r²SCAN predicts that RuAl (Pm-3m) (in compression along [100], other stresses relaxed) has an interatomic distance of the Ru-Ru neighbours stretched most by the load at 0% strain in compression of 2.981 Å, an interatomic distance of the Ru-Ru neighbours stretched most by the load at 0.8% strain in compression of 2.989 Å, an interatomic distance of the Ru-Ru neighbours stretched most by the load at 2% strain in compression of 3.000 Å, an interatomic distance of the Ru-Ru neighbours stretched most by the load at 4% strain in compression of 3.021 Å, an interatomic distance of the Ru-Ru neighbours stretched most by the load at 6% strain in compression of 3.041 Å and an interatomic distance of the Ru-Ru neighbours stretched most by the load at 8% strain in compression of 3.061 Å.

r²SCAN gives elemental ruthenium (#194) (isotropic in-plane tensile strain, (10-10) orientation, out-of-plane lattice spacing optimized) (remark: past the first instability in r2SCAN) a separation r(Ru–Ru) of the neighboring atoms pulled apart most when biaxially strained by 15% of 3.110 Å and a separation r(Ru–Ru) of the neighboring atoms pulled apart most when biaxially strained by 16% of 3.137 Å.